{"compound": "Ni2O6RuSc", "space_group": "R3, rhombohedral", "method": "r2SCAN+U", "energy of formation [eV per atom]": -1.8}
{"compound": "Cs2K2NiO4", "space_group": "Pmmn", "method": "r2SCAN", "volume [Å³ per atom]": 22}
{"compound": "AsCs2NaO4", "space_group": "P2_1/m, monoclinic", "method": "r2SCAN", "energy of formation [eV per atom]": -1.9}
{"compound": "Cd2CsI6Na", "space_group": "C2, monoclinic", "method": "HSE06", "volume [Å³ per atom]": 53}
{"compound": "chromium trifluoride", "space_group": "R-3c, rhombohedral", "method": "HSE06", "theoretical band gap [eV]": 5.2}
{"compound": "NiPd3Zn", "space_group": "P4/nmm, tetragonal", "system": "double counting: following, kelvin: 600", "method": "PBEsol+DMFT at 600 K, paramagnetic", "paramagnet's gap by DMFT [eV]": 0.0}
{"compound": "CmPt", "space_group": "Pnma, orthorhombic", "method": "r2SCAN", "volume [Å³ per atom]": 23}
{"compound": "MgNiZr", "space_group": "P4/mbm, tetragonal", "method": "r2SCAN", "energy of formation [eV per atom]": -0.2}
{"compound": "inverse spinel magnesium thioindate", "space_group": "Imma, orthorhombic", "method": "r2SCAN", "shear modulus [GPa]": 29, "Young's modulus [GPa]": 78}
{"compound": "Ti3As", "space_group": "Pm-3n", "method": "PBE", "density [g/cm³]": 5.73, "energy above competing phases [meV/atom]": 173, "cohesive energy [eV/atom]": 5.20, "states at Fermi level [per eV per atom]": 1.61}
{"compound": "V4GaSiSb2", "space_group": "I4/mcm", "method": "r2SCAN", "net moment [μB per atom]": 0.0}
{"compound": "thallium chloroplatinate", "space_group": "Fm-3m, cubic", "method": "r2SCAN", "net moment [μB per atom]": 0.0}
{"compound": "K5Ru8P9", "space_group": "C2/m", "method": "r2SCAN+rVV10", "net moment [μB per atom]": 0.0}
{"compound": "LiLu2O6Sb", "space_group": "P1, triclinic", "method": "HSE06", "energy of formation [eV per atom]": -2.7}
{"compound": "betaII-lithium manganese orthosilicate", "system": "double counting: following, kelvin: 600", "method": "PBEsol+DMFT at 600 K, paramagnetic", "gap of the paramagnet by DMFT [eV]": 5.0, "paramagnet's largest lasting local moment along one axis by DMFT [μB]": 4.8, "largest instantaneous local moment along one axis by DMFT [μB]": 4.86}
{"compound": "K9O9Rh2", "space_group": "C2/m, monoclinic", "method": "r2SCAN", "net moment [μB per atom]": 0.0}